Measurements on unstrained Si3N4 (c (cubic), Fd-3m) find a band gap of 4.8 eV.
Q: What does HSE06@PBE give for beta-Si3N4 (-1% isotropic strain within the (0001) plane)?
A: The theoretical smallest direct gap is 5.884 eV.

Task: estimate the GGA-PBEsol result for monoclinic Co1 Ge4 Ni2 Ti1 (Pm) (+1% isotropic strain within the (100) plane).
Answer: longest distance from Co to its first shell of neighbours 2.926 Å and strain normal to the (100) plane -1.388 %

Q: What does HSE06@PBE give for rhombohedral Al2 Ga1 In1 O6 (R3)?
A: The theoretical band gap is 4.77 eV.

Task: estimate the PBE+D3(BJ) result for hexagonal Mo1 S4 W1 (P-6m2) (uniaxially strained by +2% along [11-20]) (remark: without LO-TO splitting).
Answer: top optical phonon 464 cm-1